Computed values

r2SCAN predicts that an O atom (bonded to 3 In and 1 Zn; 3.70 Å from the defect) at interstitial H (charge +1; as a hydroxyl; nearest metals Zn at 2.5 Å, In at 2.6 Å, In at 2.6 Å, Zn at 2.7 Å and In at 2.8 Å) in In-Zn-O in the amorphous phase (In:Zn at. ratio 2:1) (remark: not checked against measurements; a learned potential made the glass; without the cell's charged background, about 0.2 eV higher per unit of positive charge; with the core hole its sign may differ) has an O 1s XPS binding energy shift (initial-state approximation) referenced to the mean of all O sites in the defect-free film of -0.03 eV and an O 1s binding energy shift in the initial-state approximation, relative to the same atom without the defect of -0.01 eV.

r2SCAN gives an O atom (bonded to 2 Ga and 1 Zn; 3.50 Å from the defect) at an O vacancy holding two H (charge 0; as two H on metals; the missing O was bonded to 3 In and 1 Ga; nearest metals Ga at 1.9 Å, In at 2.3 Å, In at 2.4 Å, In at 2.8 Å and Zn at 3.3 Å) in underdense amorphous InGaZnO₄ of density 5.53 g/cm³ (remark: not checked against measurements; a learned potential made the glass; includes a lasting rearrangement of the glass; with the core hole its sign may differ) an O 1s XPS binding energy shift (initial-state approximation) referenced to the mean of all O sites in the defect-free film of 0.20 eV and an O 1s binding energy shift in the initial-state approximation, relative to the same atom without the defect of -0.07 eV.

r2SCAN gives an O atom (bonded to 3 In and 1 Zn; 3.71 Å from the defect) at interstitial H (charge -1; as a hydroxyl; nearest metals Zn at 2.4 Å, In at 2.4 Å, Zn at 2.4 Å, In at 2.5 Å and Zn at 2.9 Å) in amorphous In-Ga-Zn-O (In:Ga:Zn = 5:1:6) (remark: not checked against measurements; a learned potential made the glass; the structure isn't a minimum in HSE06; it may ionize in a larger cell; metals trap two of the electrons, and in HSE06 such forms are almost never as stable as charge +1; without the cell's charged background, about 0.2 eV higher per unit of positive charge; with the core hole its sign may differ) an O 1s XPS binding energy shift (initial-state approximation) referenced to the mean of all O sites in the defect-free film of 0.16 eV and an O 1s binding energy shift in the initial-state approximation, relative to the same atom without the defect of 0.18 eV.

r2SCAN predicts that an O atom (bonded to 2 Ga and 1 Zn; 2.80 Å from the defect) at an O vacancy holding two H (charge +2; as one H on metal and a hydroxyl; the missing O was bonded to 2 Ga and 1 Zn; nearest metals Ga at 1.8 Å, Ga at 1.9 Å, Zn at 3.2 Å, Ga at 3.4 Å and Ga at 3.5 Å) in Ga-Zn-O in the amorphous phase (Ga:Zn at. ratio 2:1) (remark: not checked against measurements; a learned potential made the glass; without the cell's charged background, about 0.2 eV higher per unit of positive charge; with the core hole its sign may differ) has an O 1s XPS binding energy shift (initial-state approximation) referenced to the mean of all O sites in the defect-free film of -0.09 eV and an O 1s binding energy shift in the initial-state approximation, relative to the same atom without the defect of 0.29 eV.

r2SCAN predicts that an O atom (neighbours Zn at 1.97 Å (which has 4 O), Zn at 2.00 Å (3 O), Zn at 2.06 Å (4 O), Zn at 2.16 Å (4 O); 1.76 Å from the defect) at an O vacancy holding one H (charge -1; as H on metal; the missing O was bonded to 1 Ga and 3 Zn; nearest metals Ga at 1.7 Å, Zn at 1.8 Å, Zn at 2.3 Å, Zn at 2.6 Å and Zn at 3.1 Å) in amorphous Ga-Zn oxide (Ga:Zn = 1:5) (remark: not checked against measurements; a learned potential made the glass; it may ionize in a larger cell; metals trap two of the electrons, and in HSE06 such forms are almost never as stable as charge +1; without the cell's charged background, about 0.2 eV higher per unit of positive charge; with the core hole its sign may differ) has an O 1s XPS binding energy shift (initial-state approximation) referenced to the mean of all O sites in the defect-free film of -0.54 eV and an O 1s binding energy shift in the initial-state approximation, relative to the same atom without the defect of -0.73 eV.

r2SCAN predicts that an O atom (bonded to 2 In and 1 Ga; 3.10 Å from the defect) at an O vacancy holding one H (charge -1; as H on metal; the missing O was bonded to 2 In and 1 Ga; nearest metals Ga at 1.5 Å, In at 1.8 Å, In at 2.3 Å, Ga at 3.0 Å and Ga at 3.3 Å) in In-Ga-O in the amorphous phase (In:Ga at. ratio 1:1) (remark: not checked against measurements; a learned potential made the glass; it may ionize in a larger cell; metals trap two of the electrons, and in HSE06 such forms are almost never as stable as charge +1; without the cell's charged background, about 0.2 eV higher per unit of positive charge; with the core hole its sign may differ) has an O 1s XPS binding energy shift (initial-state approximation) referenced to the mean of all O sites in the defect-free film of -0.35 eV and an O 1s binding energy shift in the initial-state approximation, relative to the same atom without the defect of -0.11 eV.

r2SCAN gives an O atom (bonded to 1 In and 3 Zn; 2.42 Å from the defect) at an O vacancy holding two H (charge 0; as two H on metals; the missing O was bonded to 2 In, 1 Ga and 1 Zn; nearest metals Zn at 2.1 Å, Ga at 2.1 Å, In at 2.2 Å, In at 2.3 Å and In at 3.4 Å) in amorphous In-Ga-Zn-O (In:Ga:Zn = 5:1:3) (remark: not checked against measurements; a learned potential made the glass; with the core hole its sign may differ) an O 1s XPS binding energy shift (initial-state approximation) referenced to the mean of all O sites in the defect-free film of 0.01 eV and an O 1s binding energy shift in the initial-state approximation, relative to the same atom without the defect of -0.14 eV.

r2SCAN gives an O atom (bonded to 2 In and 1 Ga; 3.76 Å from the defect) at an O vacancy (charge +2; the missing O was bonded to 1 In and 2 Ga; nearest metals Ga at 2.2 Å, In at 2.2 Å, Ga at 2.8 Å, Zn at 3.0 Å and In at 3.1 Å) in amorphous In-Ga-Zn-O (In:Ga:Zn = 2:3:1) (remark: not checked against measurements; a learned potential made the glass; without the cell's charged background, about 0.2 eV higher per unit of positive charge; with the core hole its sign may differ) an O 1s XPS binding energy shift (initial-state approximation) referenced to the mean of all O sites in the defect-free film of -0.10 eV and an O 1s binding energy shift in the initial-state approximation, relative to the same atom without the defect of -0.26 eV.

r2SCAN predicts that an O atom (neighbours Ga at 1.85 Å (which has 4 O), In at 2.19 Å (6 O), In at 2.22 Å (4 O); 3.24 Å from the defect) at an O vacancy (charge 0; the missing O was bonded to 3 In and 1 Zn; nearest metals In at 1.9 Å, Zn at 1.9 Å, In at 2.1 Å, In at 3.2 Å and Zn at 3.5 Å) in amorphous In-Ga-Zn-O (In:Ga:Zn = 3:2:1) (remark: not checked against measurements; a learned potential made the glass; it may ionize in a larger cell; with the core hole its sign may differ) has an O 1s XPS binding energy shift (initial-state approximation) referenced to the mean of all O sites in the defect-free film of -0.29 eV and an O 1s binding energy shift in the initial-state approximation, relative to the same atom without the defect of -0.25 eV.

r2SCAN predicts that an O atom (bonded to 3 In; 3.11 Å from the defect) at an O vacancy (charge 0; the missing O was bonded to 1 In and 2 Ga; nearest metals Ga at 1.5 Å, In at 1.9 Å, Ga at 2.4 Å, In at 3.2 Å and Ga at 3.6 Å) in In-Ga-O in the amorphous phase (In:Ga at. ratio 1:2) (remark: not checked against measurements; a learned potential made the glass; with the core hole its sign may differ) has an O 1s XPS binding energy shift (initial-state approximation) referenced to the mean of all O sites in the defect-free film of -0.61 eV and an O 1s binding energy shift in the initial-state approximation, relative to the same atom without the defect of -0.09 eV.

r2SCAN gives an O atom (bonded to 2 In and 2 Zn; 2.81 Å from the defect) at an O vacancy with one H 2.4 Å away (charge -1; as H on metal; the missing O was bonded to 1 In, 1 Ga and 2 Zn; the metals nearest to the vacant site are Zn at 1.5 Å, Zn at 1.6 Å, In at 2.0 Å, Ga at 3.0 Å and Ga at 3.6 Å) in amorphous In-Ga-Zn-O (In:Ga:Zn = 1:1:2) (remark: not checked against measurements; a learned potential made the glass; it may ionize in a larger cell; metals trap two of the electrons, and in HSE06 such forms are almost never as stable as charge +1; includes a lasting rearrangement of the glass; without the cell's charged background, about 0.2 eV higher per unit of positive charge; with the core hole its sign may differ) an O 1s XPS binding energy shift (initial-state approximation) referenced to the mean of all O sites in the defect-free film of -0.26 eV and an O 1s binding energy shift in the initial-state approximation, relative to the same atom without the defect of -0.07 eV.

r2SCAN predicts that an O atom (bonded to 3 In and 1 Zn; 3.23 Å from the defect) at an O vacancy with one H 4.2 Å away (charge +1; as H on metal; the missing O was bonded to 3 In and 1 Zn; the metals nearest to the vacant site are In at 2.0 Å, In at 2.3 Å, In at 2.5 Å, Zn at 2.6 Å and Zn at 2.6 Å) in In-Zn-O in the amorphous phase (In:Zn at. ratio 1:1) (remark: not checked against measurements; a learned potential made the glass; without the cell's charged background, about 0.2 eV higher per unit of positive charge; with the core hole its sign may differ) has an O 1s XPS binding energy shift (initial-state approximation) referenced to the mean of all O sites in the defect-free film of -0.47 eV and an O 1s binding energy shift in the initial-state approximation, relative to the same atom without the defect of -0.11 eV.